DFT results

At the WC level, TaNb2VO10 [Pm, #6] (remark: doubtful: it includes the strain energy of another functional's geometry) shows a ΔHf of -2.6 eV per atom.
According to DFT-PBE, La3TaO7 [Cmmm, #65] (+0.5% biaxial strain in the (001) plane) has a calculated Eg (direct) of 3.712 eV. When unstrained La3TaO7 (orthorhombic weberite, Cmcm) is measured, the band gap is 4.6 eV.